DFT results

r2SCAN-D4//PBE0-D3(BJ) gives the gas-phase reaction InEt2(hmds) + NH3 → InEt2(NH2) + SiMe3(NHSiMe3) (hmds: bis(trimethylsilyl)amido) (remark: not checked against measurements) a reaction enthalpy at 298 K of 23.6 kJ mol⁻¹.